Simulation summary

At the HISS + transition-state theory with r2SCAN prefactors level, H interstitial in amorphous InGaZnO$_4$ (cooling rate 3 K/ps) (averaged across sites) (remark: a learned potential made the glass; not checked against measurements; in r2SCAN it would probably ionise first at some sites) shows a log10 rate constant (s⁻¹) at 100 °C for M–H → M′–H transfer over the lowest barrier, q = -1 of 3.2, a log10 rate constant (s⁻¹) at 250 °C for M–H → M′–H transfer over the lowest barrier, q = -1 of 6.0 and a log10 rate constant (s⁻¹) at 400 °C for M–H → M′–H transfer over the lowest barrier, q = -1 of 7.6. At the HSE06 + transition-state theory with r2SCAN prefactors level, V_O defect in amorphous In-Ga oxide, In/Ga = 1/5 (averaged across sites) (remark: a learned potential made the glass; not checked against measurements) shows a log10 rate constant (s⁻¹) at 100 °C for the lowest-barrier vacancy migration step, q = +2 of 3.2, a log10 rate constant (s⁻¹) at 250 °C for the lowest-barrier vacancy migration step, q = +2 of 6.0 and a log10 rate constant (s⁻¹) at 400 °C for the lowest-barrier vacancy migration step, q = +2 of 7.6. At the DD-PBE0 + transition-state theory with r2SCAN prefactors level, interstitial H in amorphous Ga2O3 (mean over sites) (remark: a learned potential made the glass; not checked against measurements) shows a log10 of the hop rate (s⁻¹) for the lowest-barrier jump of metal-bound H to form a hydroxyl, charge state -1, 100 °C of -4.9, a log10 of the hop rate (s⁻¹) for the lowest-barrier jump of metal-bound H to form a hydroxyl, charge state -1, 250 °C of 0.3 and a log10 of the hop rate (s⁻¹) for the lowest-barrier jump of metal-bound H to form a hydroxyl, charge state -1, 400 °C of 3.3. At the HSE06 (relaxed in HSE06) + transition-state theory with r2SCAN prefactors level, a V_O filled by two H in amorphous In-Ga-O, In:Ga = 1:1 (averaged across sites) (remark: a learned potential made the glass; not checked against measurements) shows a log10 of the lowest-barrier hop rate per second, two H on metals → one H on metal + hydroxyl, charge 0, 100 °C of -3.6, a log10 of the lowest-barrier hop rate per second, two H on metals → one H on metal + hydroxyl, charge 0, 250 °C of 1.2 and a log10 of the lowest-barrier hop rate per second, two H on metals → one H on metal + hydroxyl, charge 0, 400 °C of 3.9. At the HISS + transition-state theory with r2SCAN prefactors level, two H trapped at one O vacancy in amorphous In–Ga–Zn–O with an In:Ga:Zn cation ratio of 3:1:1 (averaged across sites) (remark: a learned potential made the glass; not checked against measurements; a larger cell would probably lower r2SCAN's barrier at most sites) shows a log10 of the lowest-barrier hop rate per second, two H on metals → H$_2$, charge 0, 100 °C of -4.1, a log10 of the lowest-barrier hop rate per second, two H on metals → H$_2$, charge 0, 250 °C of 0.9 and a log10 of the lowest-barrier hop rate per second, two H on metals → H$_2$, charge 0, 400 °C of 3.6. According to HSE06 + transition-state theory with r2SCAN prefactors, an O vacancy holding two H in amorphous In-Ga-Zn oxide (In:Ga:Zn = 1:2:1) (mean over sites) (remark: a learned potential made the glass; not checked against measurements; a larger cell would probably lower r2SCAN's barrier at some sites) has a log10 of the lowest-barrier hop rate per second, two H on metals → H$_2$, charge 0, 100 °C of -3.4, a log10 of the lowest-barrier hop rate per second, two H on metals → H$_2$, charge 0, 250 °C of 1.3 and a log10 of the lowest-barrier hop rate per second, two H on metals → H$_2$, charge 0, 400 °C of 3.9. At the HISS + transition-state theory with r2SCAN prefactors level, V_O defect in amorphous Ga-Zn oxide, Ga/Zn = 2/1 (averaged across sites) (remark: a learned potential made the glass; not checked against measurements) shows a log10 rate constant (s⁻¹) at 100 °C for the lowest-barrier vacancy migration step, q = +2 of 1.1, a log10 rate constant (s⁻¹) at 250 °C for the lowest-barrier vacancy migration step, q = +2 of 4.6 and a log10 rate constant (s⁻¹) at 400 °C for the lowest-barrier vacancy migration step, q = +2 of 6.5.